First-principles data

the fourth transition state in the aqueous cleavage of the Si-N bond of Si(SiH3)(NH2)2-NHSiH3 (a cluster model of silicon-rich nitride) by water (3 further explicit waters, in pure water, associative path; at this point: Si-N breaks) was studied in B3LYP-D4/C-PCM, where its Si-N distance (bond to the leaving group) equals 2.581 Å and its magnitude of the imaginary frequency equals 83 cm-1.
the fifth transition state in the aqueous cleavage of the Ti-O bond of Ti(OH)3-OTi(OH)3 (a cluster model of TiO2) by HO2⁻ (keeping its O-O bond) (3 further explicit waters, etchant at 1 mol/L, a path on which the metal first binds the new group; at this point: Ti-O breaks) was studied in ωB97M-V/SMD//B3LYP-D4, where its Ti-O Wiberg bond order (bond to the leaving group) equals 0.09, its intrinsic atomic orbital charge on the central Ti equals 1.48 e and its intrinsic atomic orbital charge on the leaving O equals -0.85 e.
an interstitial O2 molecule in amorphous Ga-Zn oxide (Ga:Zn = 1:2) (at a site beside a void where it rests at charge 0 as a triplet O2 molecule, with O bonded to no metal, and O bonded to no metal, Fermi level at the conduction band minimum, against O2 gas) was studied in HISS (remark: a learned potential made the glass; not checked against measurements, and a related check on crystals missed; without dispersion; one site in one model), where its formation energy (charge 0) equals 1.02 eV and its formation energy (charge -2) equals -1.10 eV.
the gas-phase dissociative electron attachment e⁻ + SiCl2(OEt) → SiCl(OEt) + Cl⁻ was studied in ωB97M-V//ωB97X-D3(BJ) (remark: not checked against measurements), where its thermochemical threshold energy at 0 K equals -1.03 eV.
silicon diffusion along the Σ5 (310)[001] symmetric tilt grain boundary in fcc copper was studied in r²SCAN (remark: this method missed its lab check), where its activation energy including any defect formation (along [001]) equals 0.68 eV, its activation energy including any defect formation (along [1-30]) equals 1.23 eV, its activation energy in the easiest direction minus the bulk's equals -1.14 eV and its activation energy in the easiest direction minus the bulk's, plus the segregation energy equals -1.48 eV.
the product complex for the gas-phase ligand-exchange reaction Ga(CH3)3 + Al(C2H5)3 → Ga(C2H5)(CH3)2 + Al(C2H5)2(CH3) (singlet state) was studied in ωB97X-D3(BJ), where its Ga-C distance (bond that the reaction breaks) equals 2.18 Å, its Ga-C Mayer bond order (bond that the reaction breaks) equals 0.55, its Al-C distance (bond that the reaction breaks) equals 3.65 Å, its Al-C Mayer bond order (bond that the reaction breaks) equals 0.00, its Ga-C distance (bond that the reaction forms) equals 1.98 Å and its Ga-C Mayer bond order (bond that the reaction forms) equals 1.06.
one Hf atom on free-standing monolayer 1H-MoS2 with one S vacancy in the upper face was studied in HSE06+rVV10 on r2SCAN+rVV10 geometries (remark: the same calculation in r2SCAN+rVV10 missed its lab check), where its binding energy (at its deepest site, against the free atom, positive if bound) equals 7.15 eV, its energy relative to the free atom (at the transition state for passing through) equals -1.84 eV, its energy relative to an adatom on the pristine sheet (at its deepest site) equals -4.52 eV and its energy relative to an adatom on the pristine sheet (at the transition state for passing through) equals 0.79 eV.
A Ru substitutional on N (Ru_N) in vanadium nitride in No. 187 (chemical-potential range limited by precipitation of the pure elements or by vacancies forming spontaneously, without other compounds as competing phases) was studied in optB86b-vdW on r2SCAN geometries (remark: not checked against measurements), where its solution energy (V-rich, Ru from bulk Ru) equals 7.00 eV and its solution energy (N-rich, Ru from bulk Ru) equals 9.73 eV.
the aqueous species Ti(OH)(H2O)5³⁺ (oct., spin mult. 1) was studied in B3LYP-D4/C-PCM with no outer waters, where its highest harmonic wavenumber equals 3791 cm-1.
polar orthorhombic (Pca21) Hf0.5Zr0.5O2 with Ce on 6.25% of the cation sites ((001) epitaxial film, 0% biaxial strain, alloy modeled by one Hf15Zr15Ce2O64 SQS) was studied in r2SCAN+rVV10, where its mean Born effective charge of Ce equals 5.50 e, its mean Born effective charge of Hf equals 5.28 e, its mean Born effective charge of Zr equals 5.36 e and its mean Born effective charge of O equals -2.67 e.
Cr in an interstitial position (Cr_i) in rock-salt magnesium oxide was studied in r2SCAN with HSE06 band edges (remark: a lower state may be missing; less sure for a partly filled d or f shell; the host's gap may be too narrow), where its transition level above valence band (+2/+1) equals 3.75 eV, its transition level below conduction band (+2/+1) equals 2.79 eV, its transition level above valence band (+1/0) equals 5.74 eV and its transition level below conduction band (+1/0) equals 0.79 eV.
Within HSE06, a S substitutional on O (S_O) in IGZO in No. 10 (ordered cation arrangement, at the O site with 1 Ga and 3 In nearest neighbours, mean distance 2.15 Å, net magnetization 1 μB in charge state +1 and 0 μB in charge state 0, metastable structure in charge state +1) (remark: one charge is never the lowest (negative U); such energies were too low in their lab check) is found to have a vertical emission energy if radiative (electron capture at charge +1) of 1.50 eV and a vertical photoionization energy (hole release from charge +1) of 1.52 eV.
ZrO2 in the tetragonal P42/nmc structure with La replacing 6.25% of the cations, charge-balanced by vacancies on 1.56% of the O sites (polar-phase (001) in-plane lattice, ε_∥ = -2%, this phase in its lowest-energy epitaxial orientation, single quasirandom Zr30La2O63 supercell) was studied in r2SCAN+rVV10 (remark: not checked against measurements), where its mean optical permittivity equals 5.03.
Within ωB97M-V//r2SCAN+rVV10, the reaction O-H* + SiH3(NiPr2) → O-SiH3* + HNiPr2 (first ligand exchange) on hydroxylated α-Al2O3(0001), with 15.3 bridging OH per nm² (1.37 nm² cell) (remark: not checked against measurements) is found to have an adsorption energy before reaction (negative if bound) of -0.74 eV, a reaction energy (from the separated reactants to the separated products) of -0.66 eV, a reaction energy (from the separated reactants to the separated products, at the best site found) of -0.86 eV, a reaction energy (from the separated reactants to the adsorbed products, before desorption) of -1.31 eV and a desorption energy of the gaseous product of 0.65 eV.
a free-standing (112) slab of tetragonal (P42/nmc) HfO2 with 8 cation layers (indexing cell 3.6 × 3.6 × 5.2 Å, biaxial strain: +1.5%, adsorbates: none) was studied in r2SCAN+rVV10 (remark: not checked against measurements; it may have no barrier to the lower form; only metastable), where its mean bond length in cation layer 1 (counted from the face with the higher vacuum level) equals 2.030 Å, its mean bond length in cation layer 2 (counted from the face with the higher vacuum level) equals 2.093 Å, its mean bond length in cation layer 3 (counted from the face with the higher vacuum level) equals 2.159 Å, its mean bond length in cation layer 4 (counted from the face with the higher vacuum level) equals 2.134 Å, its mean bond length in cation layer 5 (counted from the face with the higher vacuum level) equals 2.104 Å and its mean bond length in cation layer 6 (counted from the face with the higher vacuum level) equals 2.109 Å.
Within RPBE, the bcc Mo(110) / 7 atomic planes of Ta-terminated rock-salt TaN(111) / fcc Cu(111) junction (layers given from bottom to top, coincidence supercell of 10:9:12 surface cells, strain ≤ 3.8%, close-packed directions rotated by 0° then 29° from one crystal to the next) (remark: the same calculation in r2SCAN missed its lab check; an idealized interface; a lower structure may exist) is found to have a work of adhesion (between the lower Mo and the TaN) of 5.24 J/m² and a work of adhesion (between the TaN and the upper Cu) of 3.21 J/m².
Within GGA-PBEsol, interstitial N in Al2Sc in Fd-3m (remark: not checked against measurements) is found to have a formation energy relative to that of N's most stable site (extreme Al-rich limit, where a native defect costs no energy) of 0.00 eV, a formation energy relative to that of N's most stable site (extreme Sc-rich limit, where a native defect costs no energy) of 0.00 eV and a formation energy relative to that of N's most stable site (chemical potentials midway between their two extremes) of 0.00 eV.
Within ωB97M-V//r2SCAN+rVV10, SiH2Cl2 on hydroxylated wz-ZnO(0001) with 5.6 nm⁻² bridging OH (coverage 0.92 per nm², reacted: split into SiH2Cl (on O) and Cl (on Zn), 1 Si-Cl bond opened) (remark: not checked against measurements; the slab has an unscreened polarization field; other products may be lower) is found to have a reactive adsorption energy from the gas (negative if exothermic) of -3.21 eV.
wurtzite-type Ga0.75Sc0.25N with charge-balanced vacancy concentrations of 2.08% on the cation sublattice and 2.08% on the N sublattice (no applied stress, one quasirandom Ga35Sc12N47 supercell, single-domain homogeneous reversal by way of the h-BN-type structure) was studied in LDA, where its spontaneous polarization (half the charge switched along c) equals 114.6 μC/cm².
Within B2GP-PLYP-D3(BJ)//ωB97X-D3(BJ), F-atom loss on electron ionization of gaseous InHF (products: InH⁺ + F + 2 e⁻) (remark: not checked against measurements) is found to have a thermochemical threshold energy at 0 K of 11.50 eV.
the fcc Ag Σ17 [001](530) symmetric tilt GB was studied in GGA-PBEsol (remark: the same calculation in r2SCAN missed its lab check), where its grain boundary energy equals 0.641 J/m².
Within HSE06 ΔSCF on r2SCAN geometries, a Sn–B defect pair (Sn_Si–B_Si) in alpha-quartz silica (charge -1, atom: O with 1 B at 1.48 Å and 1 Sn at 1.89 Å, 1.5 Å from the defect) (remark: such values missed their lab check) is found to have a core-level O 1s binding-energy shift (relative to the perfect crystal) of -2.43 eV.
F2 adsorbed on the hydroxylated (110) surface of rutile SnO2 carrying 4.7 terminal and 4.7 bridging OH per nm² (molecular adsorption, coverage 0.78 nm⁻²) was studied in r2SCAN+rVV10 (remark: at best metastable, as a reacted form is lower in r2SCAN+rVV10), where its shortest hydrogen bond (O-H···F, from the surface's H to the acceptor) equals 2.04 Å and its largest change in F-F bond length on adsorption equals 0.098 Å.
O in an interstitial position (O_i) in tungsten in No. 229 (preferred site, O with 4 W nearest neighbors, H2O as O source and H2 as by-product) was studied in RPBE on rescaled r2SCAN geometries (remark: the same calculation in r2SCAN missed its lab check on heats of solution), where its solution energy (without zero-point energy) equals 3.57 eV and its solution energy (with zero-point energy from r2SCAN) equals 3.40 eV.